We ran MS-B86bl on a neutral C interstitial in Ca3PdGe3 in Cmcm (28-atom cell, from the pure elements) (remark: doubtful: it includes the strain energy of another functional's geometry) and found that its formation energy is 2.19 eV.
We ran r2SCAN+D3(BJ)-ATM on the (100) surface of CsVSe2 in C2/c (10.5 Å film) and found that its net magnetic moment is 0.50 μB/atom.